Calculated properties

* Ba12 Hf6 O36 Ti1 Zr5 (C2/m, #12): r²SCAN high-frequency relative permittivity 4.51, lowest optical phonon frequency 75 1/cm, highest Γ-point phonon frequency including LO–TO splitting 803 1/cm
* Cu2 O3 Ti1 (Pmmn, #59): r2SCAN+U high-frequency relative permittivity 5.92
* Cu1 Mo1 O7 W1 (P1̄, #2): HSE06, on the structure from r2SCAN high-frequency relative permittivity 4.77
* SrHfO3 (R-3c): r²SCAN high-frequency relative permittivity 4.08, min ω_opt(Γ) -32 1/cm, highest Γ-point phonon frequency including LO–TO splitting 825 1/cm
* Al2CTe (Pna21): r²SCAN high-frequency relative permittivity 8.39, min ω_opt(Γ) 91 1/cm, highest Γ-point phonon frequency including LO–TO splitting 777 1/cm, average frequency ω_avg of the polar lattice vibrations 283 1/cm
* C4 N8 Si1 Sr2 (I4̄2m, #121): r2SCANh high-frequency relative permittivity 3.05, min ω_opt(Γ) 79 1/cm, highest Γ-point phonon frequency including LO–TO splitting 2307 1/cm
* O3 Pb1 Ti1 (R3m, #160): r2SCANh high-frequency relative permittivity 6.22, min ω_opt(Γ) 56 1/cm [experimental value: O3 Pb1 Ti1 (P4mm): electronic permittivity 6.25]
* langbeinite (K₂Mg₂(SO₄)₃): HSE06 high-frequency relative permittivity 2.29, min ω_opt(Γ) 37 1/cm, highest Γ-point phonon frequency including LO–TO splitting 1277 1/cm
* B1 Cu1 Te2 (I4̄2d, #122): HSE06+D3 high-frequency relative permittivity 9.64, min ω_opt(Γ) 68 1/cm, highest Γ-point phonon frequency including LO–TO splitting 583 1/cm
* C18 Si17 (Cm, #8): r²SCAN high-frequency relative permittivity 6.65, min ω_opt(Γ) 130 1/cm, highest Γ-point phonon frequency including LO–TO splitting 981 1/cm, average frequency ω_avg of the polar lattice vibrations 806 1/cm
* Nb1 O6 Ti1 V1 (P2₁, #4): HSE06, on the structure from r2SCAN high-frequency relative permittivity 5.83
* C1 F6 Hf2 N2 (P4/mbm, #127): r²SCAN high-frequency relative permittivity 2.73, min ω_opt(Γ) 20 1/cm, highest Γ-point phonon frequency including LO–TO splitting 2326 1/cm
* Ta3V5O20 (P4): r2SCAN+U high-frequency relative permittivity 5.19, lowest optical phonon frequency 37 1/cm, highest Γ-point phonon frequency including LO–TO splitting 1043 1/cm, greatest of the three principal refractive indices 2.38, largest principal value of Z*(V) 9.09 e
* Bi1 I4 Li1 (P2/m, #10): r²SCAN high-frequency relative permittivity 5.29
* Al2 O4 Sr1 (C2, #5): r²SCAN high-frequency relative permittivity 2.75, min ω_opt(Γ) 73 1/cm, highest Γ-point phonon frequency including LO–TO splitting 946 1/cm
* In1 Pb2 Se4 Tl1 (C2/m, #12): r²SCAN high-frequency relative permittivity 11.63, lowest optical phonon frequency 37 1/cm, highest Γ-point phonon frequency including LO–TO splitting 176 1/cm, greatest of the three principal refractive indices 3.57, average transverse effective charge of indium 4.38 e